{"formula": "amorphous Ga-Zn oxide (Ga:Zn = 1:1)", "case": "Ga atom (bonded to 4 O; 3.65 Å from the defect) at an O vacancy (charge +2; the missing O was bonded to 2 Ga and 2 Zn; nearest metals Ga at 2.2 Å, Zn at 2.4 Å, Zn at 2.5 Å, Ga at 2.6 Å and Ga at 3.2 Å)", "xc": "LAK on r2SCAN geometries", "remark": "such values missed their lab check; a learned potential made the glass", "gallium-71 quadrupolar coupling C_Q [MHz]": -12.5}
{"formula": "bare rutile TiO₂(110)", "case": "ordered monolayer of the phosphonic acid C12H24F3O3P (R-PO(OH)2 → RPO3H* + H*, R = 12,12,12-trifluorododecyl, H* on a surface anion), 2.61 molecules per nm², 1 per cell", "xc": "BEEF-vdW on rev-vdW-DF2 geometries", "remark": "not checked against measurements; sensitive to the slab's thickness", "grafting energy per molecule from the vapour onto the ungrafted surface (favourable when negative) [eV]": -2.80}